According to r2SCAN, against HSE06's band edges, Na on Ca's site in BaCa7Cd2O10 (R-3m) has a dopant acceptor level above the VBM of 0.70 eV and a deepest defect energy level (above the VBM or below the CBM, whichever is closer) of 0.70 eV.
At the r2SCAN, against HSE06's band edges level, C on N's site in LiAlSi2N4 (Pbca) shows a dopant acceptor level above the VBM of 0.94 eV and a deepest defect energy level (above the VBM or below the CBM, whichever is closer) of 0.94 eV.
According to r2SCAN+rVV10, against HSE06's band edges, Li substituting for Be (Li_Be) in Be3Se4Zn (Pmn21) has a dopant acceptor level above the VBM of 0.46 eV and a deepest defect energy level (above the VBM or below the CBM, whichever is closer) of 0.46 eV.
According to r2SCAN+rVV10, against HSE06's band edges, Sb on Te's site in CsNdTe2 (R-3m) (remark: 4f levels left out) has a dopant acceptor level above the VBM of 0.73 eV and a deepest defect energy level (above the VBM or below the CBM, whichever is closer) of 0.73 eV.